Calculated properties

1. ordered BiOCl0.75Br0.25 (Amm2), +3% biaxial strain in the (001) plane: PBE+D3(BJ) cell parameter a 4.031 Å, b lattice parameter 8.062 Å, c lattice constant 14.42 Å, density ρ 7.699 g/cm³, average nearest-neighbour interatomic distance 2.613 Å, shortest center-to-vertex distance in the Cl coordination polyhedron 3.094 Å
2. MgAl2O4 (magnesium aluminate) (R3m), -1.5% biaxial strain in the (0001) plane, other dimensions held: LAK effective mass of electrons 0.40 mₑ
3. ordered Cd0.5Mg0.5BrI (Pmm2): PBE+D3(BJ)+SOC E_f -1.24 eV/atom
4. Au7Zn (P2/m): PBEsol E_f -0.06 eV/atom
5. TaVS5 (I4mm): PW91 density of states N(E) averaged over approximately EF ± 0.2 eV 0.600 states/eV per atom
6. ordered Hg0.125Cd0.875S0.75Se0.25 (Cm): PBE E_f -0.59 eV/atom
7. BiSb3S2Te4 (Cm), +1.6% uniaxial strain along [100], other dimensions held: PBE+D3(BJ) total energy per atom referenced to zero strain 0.985 meV atom⁻¹, uniaxial stress (tension positive) 0.687 GPa
8. SnHf3Se2Te6 (P3m1): r2SCAN+rVV10 density of states N(E) averaged over approximately EF ± 0.4 eV 0.372 states/eV per atom
9. TaSi7C8 (R3m): PET-MAD-S 1.6 (machine-learned potential) incompressibility 205 GPa
10. AgGaTe2 (silver gallium telluride) (R3m): rev-vdW-DF2 E_f 0.01 eV/atom [experiment: AgGaTe2 (I-42d): formation enthalpy = -119.6 kJ/mol (298 K, EMF)]
11. RuO4 (C2/c), +0.8% uniaxial strain along [001]: r2SCAN+D3(BJ) mean atomic volume 14.6 Å³/atom
12. PbCdS2 (R3m), on the lattice of PbCdSe2: HSE06@PBE calculated energy gap 2.00 eV